Calculations on Cd on Ga's site next to a vacancy of Ga in wurtzite GaN (P63mc) (net spin 3 μB at charge -1 and 2 μB at charge -2) with HSE06 hybrid DFT (remark: the spin is unsure; the pair isn't bound at some charges; the carrier changes its orbital on the way; such barriers missed their lab check, and real ones can be far lower) yield a Marcus capture barrier (electron capture at charge -1) of 0.47 eV and a Marcus capture barrier (hole capture at charge -2) of 0.70 eV.
With HISS, we obtain for As substituting for O (As_O) in α-aluminium oxide (R-3c) (μ_tot(q = +4) = 1 μB, μ_tot(q = +3) = 0 μB) (remark: it has rearranged away from the named sites; an unsure charge correction; such barriers missed their lab check, and real ones can be far lower) a Marcus capture barrier (electron capture at charge +4) of 2.41 eV, a classical capture barrier from the configuration-coordinate curves (hole capture at charge +3) of 0.80 eV and a Marcus capture barrier (hole capture at charge +3) of 0.53 eV.